Calculated properties

DFT (r2SCAN) gives Al6NbMo in C2/m an average distance from the Mo site to its 12 nearest neighbors of 2.780 Å. DFT (r2SCAN) gives Ni2Pt2Mo in C2/m an average distance from the Mo site to its 12 nearest neighbors of 2.655 Å.